Computed values

BaPtPb₃ [I4mm]
functional: DFT (PBEsol)
G_H: 16.12 GPa
Young's modulus (Voigt–Reuss–Hill average): 44.21 GPa
elastic modulus C11: 78.87 GPa
elastic modulus C12: 45.38 GPa
elastic modulus C13: 47.39 GPa
elastic modulus C33: 78.79 GPa

tetragonal KNbO₃, (110)-plane biaxial strain: +2%, cell clamped out of plane
functional: hybrid DFT (HSE06)
computed E_g (direct): 3.735 eV
strain energy E_s: 8.002 meV/atom
mean in-plane normal stress in the tension-positive convention: 5.100 GPa

tetragonal CHN
functional: optB86b-vdW
CBM effective mass: 1.08 m_0

Pb4SO3 [P-43m]
functional: DFT (PBEsol)
average volume per atom: 24.2 Å3/atom

HgPb₃Se₂Te₂ [Cmmm], -2.4% (010) biaxial strain
functional: GFN1-xTB (tight binding)
strain energy E_s: 26.55 meV/atom
mean in-plane normal stress in the tension-positive convention: -6.869 GPa

Rh4InAl3 [P4/mmm], -3% biaxial strain in the (001) plane
functional: DFT (r2SCAN)
out-of-plane strain normal to (001): 4.528 %

ordered Hf₀.₅Ti₁.₅N [P4mm], +2.25% uniaxial deformation along [001]
functional: optB86b-vdW
mean density of states in a window of roughly ±0.2 eV centred on E_F: 0.502 states/eV per atom

CaLaIrZn [Amm2], [001] axis strained by -2.25%, remaining dimensions unchanged
functional: DFT (r2SCAN)
mean density of states in a window of roughly ±0.2 eV centred on E_F: 0.616 states/eV per atom
avg. Fermi velocity v_F: 3.799 10⁵ m/s
strain energy E_s: 3.244 meV/atom
longitudinal stress in uniaxial tension (+) or compression (−): -1.998 GPa